Calculated properties

When RuRhAl2 (Fm-3m) is calculated with GGA-PBE, the N(E) within ~0.2 eV of EF is 0.292 states/eV per atom, the mean Fermi velocity ⟨vF⟩ is 7.959 10⁵ m/s and the total-energy difference E − E_P2/m is -3.52 meV per atom.

When Os (P63/mmc) is calculated with LDA+SOC, the N(E) within ~0.2 eV of EF is 0.607 states/eV per atom and the mean Fermi velocity ⟨vF⟩ is 7.619 10⁵ m/s.

When tetragonal PbGe4 (I-4m2) (ε_biax = +3.6% in the (001) plane, all other strains zero) is calculated with optB88-vdW, the N(E) within ~0.2 eV of EF is 0.196 states/eV per atom, the strain energy per atom is 21.13 meV per atom and the average in-plane stress (tensile positive) is 3.165 GPa.

We ran GGA-PBEsol on tetragonal WCuPb2O6 (I4/m) (uniaxial strain ε = +1% along [001]) and found that its N(E) within ~0.2 eV of EF is 0.123 states/eV per atom, its spin polarization near the Fermi level is 44.83 %, its maximum spin magnetic moment on a single atom is 0.458 Bohr magnetons, its strain energy per atom is 0.357 meV per atom and its uniaxial normal stress (compression negative) is 0.907 GPa.